Simulation summary

| Formula | Space group | Case | Method | Remark | Surface energy [J/m2] |
|---|---|---|---|---|---|
| AcPb3 | Cmcm | (041) surface | r2SCAN | - | 0.51 |
| Ag2BiZn2AlTe2O12 (100) | I4_1/acd, tetragonal | - | r2SCAN | may be polar | 1.03 |
| Mo4ReSi3 | I4/mcm | (100) surface | r2SCAN | - | 2.44 |
| CsHgAlSe3 (011) | P2_1/c, monoclinic | - | r2SCAN | - | 0.05 |
| silver thiophosphate (010) | Pmn2_1, orthorhombic | - | r2SCAN+rVV10 | - | 0.32 |
| Ag3Au3Ge10P12 (21-31) | R3m, rhombohedral | - | r2SCAN | may be polar | 0.80 |
| CdZnIn4Sn2As8 (210) | C2, monoclinic | - | r2SCAN+rVV10 | - | 0.73 |
| alpha-carbon tetrafluoride (111) | - | - | r2SCAN+rVV10 | - | 0.10 |
| InGaAl2Sb4 (101) | P-42m, tetragonal | - | r2SCAN+rVV10 | - | 0.68 |
| MnNi4Ga2Al (11-20) | R-3m, rhombohedral | - | r2SCAN | - | 1.59 |
| HgZnSiSe4 (101) | I-4, tetragonal | - | r2SCAN+rVV10 | - | 0.36 |
| WB2 | Pmmn | (110) surface | r2SCAN | - | 2.76 |
| Nb5Si3 | I4/mcm | (103) surface | r2SCAN | - | 2.70 |
| Sc2Ti5Ge2N10 (0001) | P-3m1, trigonal | - | r2SCAN | - | 0.07 |
| Y4Ni3ZrO14 (10-11) | R-3m, rhombohedral | spin-paired calculation | r2SCAN+U | may be polar | 1.46 |
| BiTh2Te3 (001) | P-4m2, tetragonal | - | r2SCAN+rVV10 | - | 0.61 |
| CuBe2BS4 (100) | Pmn2_1, orthorhombic | - | r2SCAN | - | 0.52 |
| Zn2SiS2 | R3m | (11-20) surface | r2SCAN | - | 0.75 |
| Li3Ag2F4 (01-16) | P-3m1, trigonal | - | r2SCAN | - | 0.48 |
| Ge3SiS8 (001) | P2_1/m, monoclinic | - | r2SCAN+rVV10 | - | 0.12 |
| Tl3InSb2Te2Se4 (001) | C2/m, monoclinic | - | r2SCAN | - | 0.18 |
| Ge13Se3 (010) | Cmcm, orthorhombic | - | r2SCAN | - | 0.27 |
| Na3CuSn2Ge2 | Pmmn | (110) surface | r2SCAN | - | 0.26 |
| Sb4Se5S (111) | P2_1, monoclinic | - | r2SCAN+rVV10 | - | 0.37 |
| Mo3B4 (121) | Immm, orthorhombic | - | PBEsol | - | 2.31 |
| ScIr2In (210) | Fm-3m, cubic | - | r2SCAN | - | 2.04 |
| Zn2PbN (10-13) | P6_3/mmc, hexagonal | - | r2SCAN | - | 0.33 |
| Cs4Fe3AuAl3H18 (100) | P2/m, monoclinic | spin-paired calculation | r2SCAN+rVV10 | - | 0.19 |
| Cs3SbTe4 (012) | Pnma, orthorhombic | - | r2SCAN+rVV10 | - | 0.24 |
| Ta2Nb4PtAl (012) | Pmmm, orthorhombic | - | r2SCAN | - | 2.44 |
| double perovskite K2NaAlH6 (111) | - | - | r2SCAN+rVV10 | - | 0.57 |
| CaRhIr (211) | P4_122, tetragonal | - | r2SCAN | - | 1.70 |